| Crystal | Theory | Remark | ΔE of reaction with adsorbates at infinite separation [eV] |
|---|---|---|---|
| Hf(NH$_3$)Br(a) → Hf(NH$_2$)Br(a) + H(a) on HfN(100)-Hf/N | rev-vdW-DF2 | this method puts whole depositions too far uphill | -1.80 |